Calculations on a Ga atom (neighbours O at 1.80, 1.83 and 1.84 Å; H at 1.66 Å; nearest metal Zn at 2.91 Å; 1.66 Å from the defect) at an O vacancy holding one H (charge +1; as H on metal; the missing O was bonded to 1 In, 1 Ga and 1 Zn; nearest metals Ga at 2.0 Å, Zn at 2.0 Å, In at 2.5 Å, Zn at 3.2 Å and In at 3.4 Å) in InGaZnO₄ in the amorphous phase with LAK ΔSCF on r2SCAN geometries (remark: not checked against measurements; a learned potential made the glass; without the cell's charged background, about 0.2 eV higher per unit of positive charge) yield a Ga 2p core-level shift (CLS) from the mean Ga binding energy in the pristine film of -0.12 eV.